First-principles data

rhombohedral Co$_{10}$Mn$_{4}$CrSi$_{5}$ (No. 166) was studied in DFT (PBE), where its largest on-site spin moment equals 3.000 Bohr magnetons.

FeZn2O3 (C2/c) was studied in PBE+U, where its largest on-site spin moment equals 3.720 Bohr magnetons.